DFT results

Cs₂InVBr₆ (space group Fm3̄m) by DFT-HSE06 -> max abs(m) in V atomic spheres 1.89 Bohr magnetons
Rb2RhF6 (space group P-3m1) by DFT-r2SCAN -> linear pressure coefficient of Eg -11.3 meV/GPa, computed bandgap volume deformation potential αV 0.33 eV, computed volume deformation potential of the minimum direct band gap 0.20 eV, logarithmic volume derivative of the magnetic moment 0.05, bulk modulus B 29.3 GPa
Mn₂CrGeS₆ (space group R3) by DFT-r2SCAN -> E_f -0.72 eV/atom
ScNiRhSi₃ (space group I4/mmm) by DFT-r2SCAN -> average volume per atom 14.8 Å^3/atom